First-principles data

r2SCAN meta-GGA predicts that La6PaO12 (R-3) has a Fermi-level density of states g(E_F) in the presence of SOC of 0.61 per eV per atom. r2SCAN meta-GGA gives Ag2BiTeO6 (R-3) a Fermi-level density of states g(E_F) in the presence of SOC of 0.46 per eV per atom. r2SCAN meta-GGA gives TaPd8Al2 (Immm) a Fermi-level density of states g(E_F) in the presence of SOC of 0.32 per eV per atom. r2SCAN+rVV10 predicts that Y2SbS (R-3m) has a Fermi-level density of states g(E_F) in the presence of SOC of 0.39 per eV per atom. r2SCAN meta-GGA predicts that U2Os3Si5 (C2/c) has a Fermi-level density of states g(E_F) in the presence of SOC of 0.77 per eV per atom. r2SCAN meta-GGA predicts that CaRhIr2Ga4 (R-3m) has a Fermi-level density of states g(E_F) in the presence of SOC of 0.35 per eV per atom. r2SCAN meta-GGA predicts that Bi5In2O12 (C2/m) has a Fermi-level density of states g(E_F) in the presence of SOC of 0.21 per eV per atom. r2SCAN meta-GGA gives NiTeSe3 (C2/m) a Fermi-level density of states g(E_F) in the presence of SOC of 0.44 per eV per atom. r2SCAN+rVV10 gives CoRhTe4 (P2/m) a Fermi-level density of states g(E_F) in the presence of SOC of 0.47 per eV per atom. r2SCAN meta-GGA gives Ca2Ir2ZnAl3 (Cm) a Fermi-level density of states g(E_F) in the presence of SOC of 0.48 per eV per atom and a binding energy per atom relative to free atoms (SOC included) of 4.31 eV/atom. r2SCAN meta-GGA predicts that CaAg2Sn3 (Immm) has a Fermi-level density of states g(E_F) in the presence of SOC of 0.38 per eV per atom. r2SCAN meta-GGA predicts that PtCu6Ga2 (C2/c) has a Fermi-level density of states g(E_F) in the presence of SOC of 0.30 per eV per atom. r2SCAN meta-GGA predicts that Cu6AlSn (Pmm2) has a Fermi-level density of states g(E_F) in the presence of SOC of 0.29 per eV per atom. r2SCAN meta-GGA predicts that Ni5Pt7 (Pmmm) has a Fermi-level density of states g(E_F) in the presence of SOC of 1.01 per eV per atom and a binding energy per atom relative to free atoms (SOC included) of 4.95 eV/atom. r2SCAN meta-GGA predicts that BiPt3O8 (P63mc) has a Fermi-level density of states g(E_F) in the presence of SOC of 0.18 per eV per atom. r2SCAN meta-GGA gives TiPd2CuAu (P21/m) a Fermi-level density of states g(E_F) in the presence of SOC of 0.59 per eV per atom.